Simulation summary

formula & space group & case & theory & remark & result \\
\hline
PbZrO3 & Pbam & interstitial Ru, with the pure elements as reservoirs & rev-vdW-DF2 with HSE06 band edges & a lower state may be missing; not checked against measurements & formation energy with the Fermi level at midgap 2.80 eV; favoured charge state with the Fermi energy at the middle of the band gap 1 e \\
zircon (ZrSiO4) & - & Be_Si center, μi = μi(pure element) for every species & DFT-HSE06 & not checked against measurements & formation energy with the Fermi level at midgap 2.89 eV; favoured charge state with the Fermi energy at the middle of the band gap -2 e; formation energy E_f of the defect with charge +2 for a Fermi level at the top of the valence band 5.12 eV; formation energy E_f of the defect with charge +1 for a Fermi level at the top of the valence band 5.31 eV; formation energy E_f of the defect with charge 0 for a Fermi level at the top of the valence band 6.48 eV; formation energy E_f of the defect with charge -1 for a Fermi level at the top of the valence band 7.77 eV \\
wurtzite indium nitride & P63mc, #186 & Mn_In center, μi = μi(pure element) for every species & DFT-HSE06 & an unsure finite-size correction; a hybrid suits this metal reservoir poorly; not checked against measurements & formation energy with the Fermi level at midgap -0.46 eV; favoured charge state with the Fermi energy at the middle of the band gap 2 e; formation energy E_f of the defect with charge +2 for a Fermi level at the top of the valence band -1.14 eV; formation energy E_f of the defect with charge +1 for a Fermi level at the top of the valence band -0.64 eV; formation energy E_f of the defect with charge 0 for a Fermi level at the top of the valence band -0.02 eV \\
GaAl3P4 & P-43m, #215 & C_P center, ordered alloy, chemical potentials referenced to the elemental phases & r2SCAN with HSE06 band edges & not checked against measurements & formation energy with the Fermi level at midgap 2.26 eV; favoured charge state with the Fermi energy at the middle of the band gap -1 e \\
fluorite ceria & - & Ag_i center, μi = μi(pure element) for every species & rev-vdW-DF2 with HSE06 band edges & a lower state may be missing; not checked against measurements & formation energy with the Fermi level at midgap 2.94 eV; favoured charge state with the Fermi energy at the middle of the band gap 1 e \\
zinc-blende BP & F-43m & Er on B's site, with the pure elements as reservoirs & r2SCAN with HSE06 band edges & not converged with the cell's size; the guest's 4f shell is frozen; not checked against measurements & formation energy with the Fermi level at midgap 5.19 eV; favoured charge state with the Fermi energy at the middle of the band gap 0.00 e \\
luzonite-type Ga3AlAs4 & - & Pb_Ga center, ordered alloy, chemical potentials referenced to the elemental phases & rev-vdW-DF2 with HSE06 band edges & not checked against measurements & formation energy with the Fermi level at midgap 1.79 eV; favoured charge state with the Fermi energy at the middle of the band gap 1 e \\
cubic Dy₂O₃ (dysprosium oxide) & Ia-3 & substitutional Rh on the Dy site, Wyckoff site 8a, coordination number 6 with O ligands, mean distance 2.28 Å, each chemical potential equal to the energy per atom of the pure element & DFT-HSE06 & a hybrid suits this metal reservoir poorly; the guest's 4f shell is frozen; not checked against measurements & formation energy with the Fermi level at midgap 7.42 eV; favoured charge state with the Fermi energy at the middle of the band gap 0.00 e; formation energy E_f of the defect with charge +2 for a Fermi level at the top of the valence band 4.74 eV; formation energy E_f of the defect with charge +1 for a Fermi level at the top of the valence band 5.63 eV; formation energy E_f of the defect with charge 0 for a Fermi level at the top of the valence band 7.42 eV; formation energy E_f of the defect with charge -1 for a Fermi level at the top of the valence band 11.29 eV \\